crystal & space group & case & method & remark & result \\
\hline
wolframite-type scandium orthotantalate & P2/c, #13 & (001) surface, outermost layer O, subsurface O and ScTa & r2SCAN & - & filled surface states above valence top 0.54 eV; empty surface states below conduction bottom 0.30 eV; tensile surface stress averaged over directions 0.8 N/m \\
β-trisilicon tetranitride & - & Hf–vacancy complex (Hf$_{\mathrm{Si}}$–V$_{\mathrm{Si}}$) & r2SCAN & the host may rearrange around Hf_Si–v_Si(-2); Hf_Si–v_Si can rearrange into a lower defect & metastable transition level above valence band (-2/-3) 2.18 eV \\
Ba2 Sb1 Se5 Te1 & Cmc2$_{1}$, #36 & (010) surface, outermost layer Se, subsurface Te and Se & r2SCAN+rVV10 & - & work function 4.66 eV \\
Al6 Fe1 & Cmcm, #63 & (110) surface, outermost layer Al, subsurface 2 Al & r2SCAN & - & tensile surface stress averaged over directions 2.4 N/m \\
C$_{12}$H$_{12}$HoNaO$_{12}$ & C222$_{1}$, #20 & (001) surface, outermost layer O, subsurface O and O & r2SCAN+rVV10 & 4f levels left out & filled surface states above valence top 0.11 eV; tensile surface stress averaged over directions -0.1 N/m \\
Gd1 H2 I1 O2 & P2$_{1}$/m, #11 & - & r2SCAN+rVV10 & - & volume 14.3 Å³ per atom \\
V$_{0.033}$Be$_{0.967}$Se & F$\bar{4}$3m, #216 & disordered solid solution & r2SCAN & - & mean sizes of spin moments in atomic spheres (V) 2.32 μB \\
SrZn2(AsO4)2 & P21/c & Zn on Sr's site & r2SCAN with HSE06 band edges & - & emission width at 300 K (electron capture at charge +1) 0.71 eV \\
lanthanum indium oxide (LaInO$_{3}$) & P6$_{3}$cm, #185 & (11$\bar{2}$0) surface, outermost layer InO$_{2}$, subsurface La$_{2}$O$_{2}$ & r2SCAN & - & filled surface states above valence top 0.33 eV; tensile surface stress averaged over directions 0.7 N/m \\
indium gallium zinc oxide (InGaZnO$_{4}$) & P2/m, #10 & Al–Li complex (Al$_{\mathrm{Ga}}$–Li$_{\mathrm{Zn}}$), an ordered alloy & PBE0 & - & binding energy (positive if they attract) (Al_Ga(0) + Li_Zn(+1) → Al_Ga–Li_Zn(+1)) -0.04 eV; binding energy (positive if they attract) (Al_Ga(0) + Li_Zn(0) → Al_Ga–Li_Zn(0)) -0.09 eV; binding energy (positive if they attract) (Al_Ga(0) + Li_Zn(-1) → Al_Ga–Li_Zn(-1)) 0.03 eV \\
CaCr2O4 & Pnma & (101) surface, ending in O over O and Cr, from the bulk band edges & r2SCAN+U & - & electron affinity 2.72 eV \\
Cu2 Mg1 S4 Si1 & I$\bar{4}$2m, #121 & substitutional F impurity at the S site & HSE06 & - & transition level above valence band (+1/-1) 1.73 eV; transition level below conduction band (+1/-1) 1.25 eV \\